Computed values

| crystal | system | functional | remark | result |
|---|---|---|---|---|
| α-cristobalite SiO2(101) with 4.9 single silanols per nm² | reaction O-SiH3* + O → O-SiH2* + OH (hydrogen abstraction by a radical; following O-H* + SiH3(NiPr2) → O-SiH3* + HNiPr2; the grafted Si is bonded to one O of the surface), 1.63 nm² cell | r2SCAN+rVV10 | - | theoretical band gap of the thin slab before the reaction step (surface states included) 6.59 eV; theoretical E$_{gap}$ (thin slab, incl. surface states, after reaction, any gas product removed) 2.53 eV |
| Si(100)-(2×1), with one Cl on each dimer atom | etch step (*O)(*Si)(*SiCl)SiCl + Cl(g) → (*Si)(*SiCl)SiCl2 + *O• (Cl• breaking the Si-O back bond, from the Si side; O inserted in one of its back bonds), 1.18 nm² cell | r2SCAN+rVV10 | its k-points omit Γ, so the gap may be too wide | theoretical initial thin-slab band gap including surface states 1.71 eV |
| β-Si$_{3}$N$_{4}$(0001) terminated with 6.0 NH$_{2}$ and 6.0 NH groups per nm² | reaction N-SiH(NMe2)2* + N → N-SiH(NMe2)(NMeCH2)* + NH (hydrogen abstraction by a radical; following N-H* + SiH(NMe2)3 → N-SiH(NMe2)2* + HNMe2; the grafted Si is bonded to one NH of the surface), in-plane supercell area of 1.50 nm² | r2SCAN+rVV10 | - | theoretical band gap of the thin slab before the reaction step (surface states included) 3.73 eV; theoretical energy gap of the thin slab including surface states at the reaction's saddle point 1.37 eV; theoretical E$_{gap}$ (thin slab, incl. surface states, after reaction, any gas product removed) 2.13 eV |
| Ge(110), with one H on each top Ge atom | etch step (*Ge)(*GeH)2GeH + HF(g) + H2O(g) → (*GeH)2GeHF + *GeH + H2O(g) (HF breaking the Ge-Ge back bond, with H2O as the proton's relay), 1.36 nm² cell | r2SCAN+rVV10 | its k-points omit Γ, so the gap may be too wide | theoretical initial thin-slab band gap including surface states 2.13 eV; theoretical gap between the highest occupied and lowest unoccupied levels of the thin slab, surface states included, after the step and loss of any gaseous product 2.13 eV |